We ran DD-RSH-CAM on interstitial Ag in zinc-blende CdS in F-43m (remark: a lower state may be missing; this method missed its lab check) and found that its highest stable charge state is 1 e and its lowest charge state that is stable is 0.00 e.
We ran r2SCAN with HSE06 band edges on aluminum-site calcium in cubic ordered Ga0.25Al0.75P in P-43m, cubic (an ordered alloy) (remark: a further charge may be stable; this method missed its lab check) and found that its highest stable charge state is 0.00 e and its lowest charge state that is stable is -1 e.
We ran DFT-HSE06 on aluminum-site strontium in cubic ordered In0.25Al0.75P in P-43m, cubic (an ordered alloy) (remark: a charge may not be stable; not checked against measurements) and found that its highest stable charge state is 1 e.
When carbon-site cobalt in orthorhombic silicon carbodiimide nitride in Aea2, orthorhombic is calculated with r2SCAN with HSE06 band edges (remark: this method missed its lab check), the highest stable charge state is 1 e.
When interstitial Co in trigonal Te in P3121 is calculated with DFT-HSE06 (remark: a lower state may be missing; a further charge may be stable; this method missed its lab check), the highest stable charge state is 1 e and the lowest charge state that is stable is 0.00 e.